{"formula": "LiSnSr", "sg": "No. 194", "case": "point defect In_Sn, 25% In-doped", "xc": "RPBE", "DOS within ~0.4 eV of EF [states/eV per atom]": 0.290}
{"formula": "AsIn2Sb", "sg": "No. 115", "xc": "revPBE", "average volume per atom [A^3/atom]": 34}
{"formula": "CuPtSn2", "sg": "No. 164", "xc": "DFT (LDA)", "E_f [eV per atom]": -0.4}
{"formula": "LaBiI6", "case": "sheet", "xc": "hybrid DFT (HSE06)", "conduction band minimum below the vacuum level [eV]": 3.5}
{"formula": "AlC2W3", "sg": "No. 194", "case": "point defect Cr_W (3-fold site), 16.7% Cr-doped", "xc": "DFT (PBEsol)", "a [Å]": 3.004, "cell parameter along the c axis [Å]": 18.38, "mean dopant-site bond length (CN = 3) [Å]": 1.911, "ΔV/V (per-atom volumes) [%]": -2.841}
{"formula": "Fe3GaTi2", "sg": "No. 194", "xc": "SevenNet-0 (machine-learned potential)", "average volume per atom [A^3/atom]": 13}
{"formula": "BaTiNi2Sb2", "sg": "R3m", "xc": "DFT (PBEsol)", "E_f [eV per atom]": -0.6}
{"formula": "CsKPt4Se6", "sg": "No. 160", "xc": "DFT (LDA)", "directional harmonic mean hole mass ⟨1/mh*⟩⁻¹ [m0]": 0.990}